* clean Al(100) + 0.8 F/nm², recoil ejection of AlF from the surface, kick along the outward normal to the group AlF as a whole with ligands that it shared with its neighbours, which has 8 Al-Al and 1 F-Al bonds to the surface and whose Al lies 1.16 Å below the highest atom, 1.27 nm² cell at 0 K, one trajectory after a recoil of 3.124 eV: r²SCAN molecular dynamics Δz of AlF at 161.05 fs 3.53 angstrom